DFT results

Task: estimate the r2SCAN result for NaHgIn4 [Cmmm].
Answer: net magnetization 0.00 μB/atom

Experimentally, Ba3ZnTa2O9 (P-3m1) has a thermal conductivity of 3.9 W/(m K) (complex perovskite, ceramic).
Q: What does Boltzmann equation in the hybrid HSE06 give for Ba3ZnTa2O9 [P-3m1] (temperature: 300)?
A: The average lattice thermal conductivity at 300 K from the Boltzmann transport equation (HSE06) is 4.27 W m⁻¹ K⁻¹, the LTC in the most thermally resistive direction at 300 K from the phonon Boltzmann equation at the HSE06 level is 3.71 W m⁻¹ K⁻¹, the lattice thermal conductivity anisotropy ratio κ$_{max}$/κ$_{min}$ at 300 K (BTE, HSE06) is 1.23, the mean frequency-normalised phonon linewidth at 300 K from HSE06 Boltzmann transport is 2.05 % and the wave-like tunneling fraction of κ$_{L}$ at 300 K from the Boltzmann transport equation with HSE06 is 11.25 %.

Q: What does r2SCANh give for Cu2 In1 Se3 [No. 9]?
A: The ΔH$_{f}$ is -0.47 eV atom⁻¹.

Task: estimate the r2SCAN+rVV10 result for Pb1 Te1 Y2 [No. 141].
Answer: compression modulus 60 GPa

Task: estimate the r2SCAN+rVV10 result for Sr2Mg2Sb3 [C2/m].
Answer: net magnetization 0.00 μB/atom

Q: What does PBEsol give for Au2 Bi2 Ca3 [No. 65]?
A: The volume is 26.1 Å³ per atom.

Task: estimate the r2SCAN result for Cd1 O4 Sr3 [No. 167].
Answer: G-modulus 36 GPa and Young's modulus of elasticity 95 GPa

Q: What does r2SCAN+rVV10 give for a Cd4 Na1 P3(0001) slab [No. 166]?
A: The IP is 2.63 eV.

Q: What does r2SCAN give for a Ca4 Ge1 O6(01$\bar{1}$1) slab [No. 167]?
A: The γ$_{surf}$ is 1.27 J/m².

Q: What does Ziman's formula (on r2SCAN's electron-phonon coupling, with PBEsol's spin-orbit correction) give for Hg2 Li1 [No. 139]?
A: The (1/ρ)(dρ/dT) of the phonon-limited resistivity at 300 K in r2SCAN with any SOC correction is 0.342 % per K.

Task: estimate the AMSET without the carriers' screening of phonons (r2SCAN's bands fitted to HSE06's, with spin-orbit coupling) result for Ag1 Ga1 Te2 [No. 122] (temperature: 300, bands: hse06, carriers: electrons, doping: 19).
Answer: n-type carrier mobility at 300 K computed with AMSET 1390 cm² V⁻¹ s⁻¹, AMSET-calculated n-type mobility at 300 K along the axis with the second-highest mobility 1313 cm² V⁻¹ s⁻¹, Fröhlich scattering fraction for electrons in the impurity-free crystal at 300 K 94 %, electron POP scattering rate at 300 K (undoped crystal) 11.2 per ps, μ$_{e}$ (n = 10¹⁹ cm⁻³, 300 K, AMSET) 488 cm² V⁻¹ s⁻¹ and electron conductivity σ$_{n}$ at 300 K (10¹⁹ electrons/cm³, AMSET) 782 S/cm

Q: What does r2SCAN give for a Ga1 Pd3 Sc2(11$\bar{2}$0) slab [No. 164]?
A: The work function φ is 3.82 eV.

Task: estimate the r2SCAN result for La7 Pd3 [No. 186].
Answer: volume 30.8 Å³ per atom

Task: estimate the PBE0 result for Br6 Ca1 Hf1 [No. 148].
Answer: volume 32.9 Å³ per atom

Task: estimate the phonons at Γ and the response to a field (r2SCAN) result for BaLu2O4 [Pnma].
Answer: static permittivity entered in the AMSET transport calculation 17.4 and effective POP energy 63 meV

Q: What does r2SCAN give for Cd15 Sn2 Sr2 [No. 166]?
A: The maximum zone-center phonon frequency without the nonanalytic correction is 158 cm⁻¹, the lowest optic-mode frequency ω$_{opt}$,min is 30 cm⁻¹ and the frequency ω for in-phase motion of strontium and its periodic copies is 92.6 cm⁻¹.

Task: estimate the r2SCAN+rVV10 result for Dy2 In1 Ni2 [No. 127].
Answer: volume 19.2 Å³ per atom

Task: estimate the r2SCAN result for an A15 Nb$_{3}$Ga(1 1 0) slab [No. 223].
Answer: γ$_{surf}$ 2.19 J/m²

Q: What does HSE06, on the structure from r2SCAN+U, of the electrons alone, at long wavelengths give for Li1 O5 V2 [No. 31]?
A: The optical anisotropy Δn is 0.356 and the refractive index is 2.027.

Q: What does r2SCAN give for thortveitite-type Mg$_{2}$As$_{2}$O$_{7}$?
A: The G-modulus is 56 GPa and the Young's modulus of elasticity is 146 GPa.

Q: What does rev-vdW-DF2 give for Ba7In3O2 [Cmmm]?
A: The volume is 32.7 Å³ per atom.

Q: What does strained cells' stresses (r2SCAN) give for Be1 Se2 Zn1 [No. 122]?
A: The AMSET input longitudinal modulus is 127 GPa.

Q: What does r2SCAN give for Bi4 Hf1 Ti4 [No. 87] (spin polarisation off)?
A: The volume is 23.9 Å³ per atom.

Q: What does r2SCAN, from the optical spectrum give for YZr2N3 [P-3m1]?
A: The intraband plasma frequency is 6.17 eV.

Q: What does HSE06+D3 give for Li2 O2 Pd1 [No. 71]?
A: The net magnetization is 0.00 μB/atom.

Q: What does r2SCAN give for Ba3 In1 [No. 62]?
A: The current spin polarisation (positive for majority spin) is -97 %, the lowest Drude plasma frequency in any crystal direction is 0.56 eV, the maximum directional plasma frequency ω$_{p}$,max is 0.71 eV, the resistivity × mean free path (ρλ) is 213.2 10⁻¹⁶ Ω m², the minimum ρλ over the transport axes is 169.8 10⁻¹⁶ Ω m² and the resistivity–mean free path product along the least favorable axis is 251.4 10⁻¹⁶ Ω m².

Q: What does r2SCAN+U give for O7 Si2 V2 [No. 2]?
A: The mean free path at which the normalized cumulative κ$_{ph}$ reaches 0.5 at 300 K in r²SCAN+U BTE calculations is 25.7 nm and the four-phonon contribution to the total scattering rate of heat-carrying phonons at 300 K (BTE, r2SCAN+U) is 14.1 %.

Task: estimate the r2SCAN result for C3 Mo2 Ti2 [No. 166] (spin-orbit: if heavy).
Answer: line resistivity at 8 nm linewidth and 300 K (square cross-section, r2SCAN with any spin-orbit coupling correction) 35.8 μΩ-cm

Q: What does r2SCAN give for Ag1 Np1 Se2 [No. 14]?
A: The compression modulus is 61 GPa.

Q: What does r2SCAN+rVV10 give for Cu1 Se1 Y2 [No. 63]?
A: The net magnetization is 0.00 μB/atom.

Task: estimate the r2SCAN result for Ba1 In1 Zn1 [No. 12].
Answer: volume 29.6 Å³ per atom

Task: estimate the r2SCAN result for Fe4 Si7 Ta4 [No. 139].
Answer: mass per unit volume 9.70 g/cm³, E$_{compound}$ − E$_{competing}$ phases -8 meV atom⁻¹, cohesion energy 6.00 eV atom⁻¹ and total density of states (TDOS) at E$_{F}$ 0.45 per eV per atom